Computed values

Compound & Symmetry & Case & Functional & Remark & Result \\
\hline
YFeCu & Imma & - & PBE & - & average volume per atom 16.5 Å3/atom \\
SnCdS$_{2}$ & P4mm, No. 99 & - & PBEsol & - & theoretical energy band gap 0.00 eV \\
B2 NiGa & Pm$\bar{3}$m, No. 221 & (110)-plane biaxial strain: -3%, cell clamped out of plane & LDA & - & theoretical energy band gap 0.00 eV \\
InAlPSb & Pmm2 & -1% uniaxial strain along [001] & PBEsol & without LO-TO splitting & top zone-centre optical mode 367 cm-1 \\
Fe$_{2}$CTe & Pmc2$_{1}$, No. 26 & - & PBEsol & - & lattice parameter a 3.037 Å; cell length b 6.411 Å; lattice constant c 5.026 Å; density ρ 8.530 g/cc; average distance from each atom to its closest neighbor 2.029 Å \\
PtNi3Si2 & P-3m1 & - & r2SCAN & doubtful: it includes the strain energy of another functional's geometry & heat of formation -0.49 eV per atom \\
Cd$_{2}$SeTe & P$\bar{4}$m2, No. 115 & - & bond-order (force field) & - & total energy with respect to the Pmc21 structure 3.52 meV/atom \\
CsCl-type LiAg & Pm-3m & - & PBEsol & - & electronic density of states near the Fermi level (within about 0.2 eV) 0.301 states/eV per atom \\
LuH$_{2}$ & Fm$\bar{3}$m, No. 225 & fixed LaH$_{2}$ cell & rev-vdW-DF2 & - & elastic constant C$_{44}$ 21.71 GPa; polycrystalline Poisson's ratio ν (Hill average) -0.030; longitudinal sound velocity v$_{l}$ (polycrystalline) 2.674 km s⁻¹; transverse elastic wave velocity in the polycrystal 1.918 km s⁻¹; Debye temperature Θ$_{D}$ from the average sound velocity 250.7 K \\
GaAlNP & Pmm2, No. 25 & - & PBE & - & bulk modulus K 113 GPa \\
ScIn$_{2}$GaO$_{6}$ & R3, No. 146 & - & r²SCAN+D3(BJ) & - & theoretical energy band gap 3.13 eV \\
Cd$_{6}$S$_{3}$SeTe$_{2}$ & P3m1, No. 156 & under uniaxial strain of +1.5% in the [11$\bar{2}$0] direction & PBEsol & - & energy relative to the unstrained structure 0.604 meV/atom; axial stress under uniaxial loading (tensile positive) 0.573 GPa \\